Simulation summary

We ran DFT-LDA on Sn at the Al position in ZrNbAlC in P-3m1 (1/8 substitution) (remark: doubtful: it includes the strain energy of another functional's geometry) and found that its substitutional energy is -0.57 eV. We ran r2SCAN meta-GGA on Ru2PtAl3 in Cmmm and found that its mean density of states in a window of roughly ±0.4 eV centred on E_F is 0.305 states/eV per atom. When Rb6Li2Ag4Bi3Sb in Cm is calculated with r2SCAN meta-GGA, the effective mass of electrons is 0.30 m₀. When LaNiO3 in R-3c is calculated with HSE06 hybrid DFT, the mean density of states in a window of roughly ±0.4 eV centred on E_F is 0.210 states/eV per atom.